Compound, System, Functional, Remark, "Reaction barrier, largest energy increase from a minimum to a saddle [eV]", Transition state energy with respect to the isolated reactants [eV]
α-cristobalite SiO2(101) surface with a single-silanol density of 4.9 nm⁻², "reaction O-SiCl3* + NH3 → O-SiCl2(NH2)* + HCl (co-reactant's ligand exchange; following O-H* + SiCl4 → O-SiCl3* + HCl; the grafted Si is bonded to one O of the surface), surface supercell of 1.63 nm²", ωB97M-V//r2SCAN+rVV10 with a CCSD(T) cluster correction, r2SCAN+rVV10 missed its lab check on barriers, 0.66, 0.01